Computed values

Within r²SCAN+rVV10 shifted to the HSE06 gap, MgTe [R-3m] is found to have a refractive index in the long-wavelength limit of 2.31, an ε_∞ of 5.35, a refractive index at 589 nm of 2.46, a birefringence Δn at long wavelengths of 0.014, a Δn at 589 nm of 0.013 and an Abbe number of 12.